First-principles data

When a neutral P antisite on the Bi site in BiGa2P in I-42d, No. 122 (32-atom supercell) is calculated with HSEsol, the calculated largest gap near EF is 0.380 eV and the calculated E_LUMO − E_HOMO is 0.380 eV. When Li replacing Cd (site 4 of 4) in Cd4Hg2S3Se3 in Pmm2, No. 25 (site fraction 1/8) is calculated with HSE06 hybrid DFT, the calculated largest gap near EF is 1.349 eV and the calculated E_LUMO − E_HOMO is 0.000 eV. We ran HSE06 hybrid DFT on Ba replacing K in F6K2Th in P-62m, No. 189 (site fraction 1/12) (remark: doubtful: the moment doesn't fit the electron count, so bands are partly filled on this k-mesh) and found that its calculated largest gap near EF is 8.661 eV, its calculated E_LUMO − E_HOMO is 0.000 eV, its net magnetic moment of the simulation cell (spin only) is 0.750 μ_B and its maximum spin magnetic moment on a single atom is 0.066 μ_B. We ran HSE06 hybrid DFT on Ir substituting for Pt in PtAgO2 in C2/m (1 in 6) (remark: doubtful: the cell isn't fully relaxed) and found that its calculated largest gap near EF is 1.046 eV, its calculated E_LUMO − E_HOMO is 1.046 eV, its net magnetic moment of the simulation cell (spin only) is 1 μ_B and its maximum spin magnetic moment on a single atom is 0.493 μ_B.